{"compound": "cubic In₂O₃", "system": "C–vacancy defect pair (C_O–V_O), in its lowest form at each charge", "method": "HSE06", "remark": "not checked against measurements", "change in defect formation energy at -1.5% volumetric strain under hydrostatic deformation, charge state 0 [meV]": 139, "change in defect formation energy at +1.5% volumetric strain under hydrostatic deformation, charge state 0 [meV]": -145, "strain-induced change in formation energy of the defect in charge state 0, most favourable orientation, (001) biaxial strain of -2% [meV]": 68, "strain-induced change in formation energy of the defect in charge state 0, most favourable orientation, (001) biaxial strain of +2% [meV]": -345, "formation enthalpy change of the defect in charge state 0 with uniaxial loading along [110] to -1% strain, preferred orientation [meV]": 6, "formation enthalpy change of the defect in charge state 0 with uniaxial loading along [110] to +1% strain, preferred orientation [meV]": -62}
{"compound": "aqueous conversion of [NbO(C2H6O7P2)(OH)(H2O)2] (distorted octahedral, singlet, ligand bound by 2 phosphoryl O, protonated at alcohol O and phosphoryl O ×2) to [Nb(C2H6O7P2)(OH)3(H2O)] (octahedral, singlet, ligand bound by 2 phosphoryl O, protonated at alcohol O and phosphoryl O ×2)", "system": "balanced by liquid water; ligand, in any protonation state: 1-hydroxyethane-1,1-diphosphonate", "method": "PBE0-D3(BJ)/SMD//B3LYP-D4 with no outer waters", "remark": "not checked against measurements", "standard Gibbs energy change at 25 °C [kJ mol⁻¹]": 9.9}